| formula | system | functional | remark | local s spin magnetization inside the PAW sphere [electrons] | p-projected spin density integrated over the atomic PAW sphere [electrons] | d-orbital spin population in the atom's PAW sphere [electrons] |
|---|---|---|---|---|---|---|
| amorphous InGaZnO4 (cooled at 3 K/ps) | Zn atom (neighbours O at 2.03, 2.06, 2.10, 2.13 and 2.22 Å; H at 1.83 Å; nearest metal Ga at 2.86 Å; 1.83 Å from the defect) at interstitial H (charge 0; as H on metal; nearest metals Zn at 1.7 Å, Zn at 1.8 Å, Ga at 2.9 Å, Zn at 3.4 Å and Zn at 3.5 Å) | r²SCAN | a learned potential made the glass; this form is never the stable one in HSE06 | -0.008 | -0.003 | 0.064 |